Computed values

Ca2PdSnO6 (No. 14) | r2SCAN | slope of Eg versus pressure: 19.9 meV/GPa | calculated V(dE_g/dV): -3.33 eV | calculated logarithmic volume derivative of the minimum direct bandgap: -3.33 eV | bulk modulus under hydrostatic loading: 168 GPa
Li3CaCoN3 (No. 148) | r2SCAN | average atomic basin volume of lithium from Bader analysis: 3.0 Å^3 | average atomic basin volume of calcium from Bader analysis: 12.5 Å^3 | average atomic basin volume of cobalt from Bader analysis: 11.0 Å^3 | average atomic basin volume of nitrogen from Bader analysis: 18.2 Å^3
Ca2ScAg2 (No. 127) | r2SCAN | calculated bandgap energy: 0.0 eV
AuSnTe (No. 31) | r2SCAN+rVV10 | shortest Au–Sn distance: 2.74 Å | shortest Au–Te distance: 2.82 Å
CsCo2AsBr8 (No. 148) | r2SCAN+U+rVV10 | net spin moment: 0.0 μB/atom
PdCu2Zn8 (No. 44) | r2SCAN | real dielectric function ε1(633 nm): -9.6 | ε″(633 nm): 17
ZrAgZn11 (No. 12) | r2SCAN | CIELAB lightness L*: 80 | a* (CIELAB colour): 2 | colour coordinate b*: -3 | C*ab: 4
Hf2Mo3Cr (No. 166) | r2SCAN | average atomic basin volume of hafnium from Bader analysis: 15.0 Å^3 | average atomic basin volume of molybdenum from Bader analysis: 19.8 Å^3 | average atomic basin volume of chromium from Bader analysis: 14.4 Å^3
La8P3OSe4 (No. 166) | r2SCAN+rVV10 | unscreened plasma energy of the conduction electrons: 3.05 eV | smallest principal Drude plasma energy ħω_p: 2.69 eV | lowest plasmon excitation energy: 1.73 eV | optical transparency window width ΔE above the plasmon: 0.00 eV | total solar absorptance of an opaque surface: 57 % | light transmittance τv of a 10 nm layer: 78 %
Sr2Rh4GaSn3 (P-4m2) | r2SCAN | rhodium 4d occupation number per atom: 8.6 | mean energy of the filled rhodium 4d states measured from the Fermi level: -2.38 eV | gallium 4s occupation number per atom: 1.3 | mean energy of the filled gallium 4s states measured from the Fermi level: -6.43 eV | gallium 4p occupation number per atom: 2.1 | mean energy of the filled gallium 4p states measured from the Fermi level: -3.00 eV
Y3ScPd12 (No. 123) | r2SCAN | real dielectric function ε1(633 nm): 19 | ε″(633 nm): 15
triiron aluminide (No. 71) | r2SCAN | reflectance at 450 nm: 49 % | reflectance at 550 nm: 55 % | reflectance at 633 nm: 55 % | reflectance at 650 nm: 55 %